{"compound": "clean (111) facet of Cu", "system": "reaction Ru(EtCp)2 → C14H17Ru* + H* (by C-H scission; Ru(EtCp)2 = bis(ethylcyclopentadienyl)ruthenium) at a full inhibitor layer of 1,2-ethanedithiol (bound by ethanedithiol → C2H5S2* + ½ H2; 6.1 per nm²), supercell area 1.48 nm², p_gas = 10 Pa", "method": "transition-state theory on r²SCAN+rVV10", "remark": "not checked against measurements; a surface atom is drawn up, over an unknown barrier; from a constrained structure, not a true saddle; with estimated vibrations", "log10 of the first-order pre-exponential factor for reaction of the adsorbed species in s⁻¹ at 250 °C": 13.9, "base-10 logarithm of the unimolecular rate constant from the adsorbed state in s⁻¹ at 250 °C": -13.0}
{"compound": "clean (110) facet of W", "system": "reaction MoCl5 → MoCl4* + Cl* at a full inhibitor layer of butylsilane (bound by SiH3(nBu) → SiC4H11* + ½ H2; 4.7 per nm²), supercell area 1.48 nm², p_gas = 10 Pa", "method": "transition-state theory on r²SCAN+rVV10", "remark": "not checked against measurements; from a constrained structure, not a true saddle; other bonds change too; the adsorbed precursor is ionized, so this holds only at about one per cell; the inhibitors move aside, over an unknown barrier; the top is only an upper limit; the top may be a constrained point on the way into the layer; with estimated vibrations", "log10 of the first-order pre-exponential factor for reaction of the adsorbed species in s⁻¹ at 400 °C": 12.2, "base-10 logarithm of the unimolecular rate constant from the adsorbed state in s⁻¹ at 400 °C": 4.4}
{"compound": "clean (0001) facet of Ru", "system": "reaction Ru(tmm)(CO)3 → C7H5O3Ru* + H* (by C-H scission; Ru(tmm)(CO)3 = tricarbonyl(trimethylenemethane)ruthenium) at a full inhibitor layer of butylamine (bound by BuNH2 → C4H10N* + ½ H2; 2.5 per nm²), supercell area 1.57 nm², p_gas = 10 Pa", "method": "transition-state theory on r²SCAN+rVV10", "remark": "not checked against measurements; the inhibitors move aside, over an unknown barrier; with estimated vibrations", "log10 of the first-order pre-exponential factor for reaction of the adsorbed species in s⁻¹ at 250 °C": 12.5}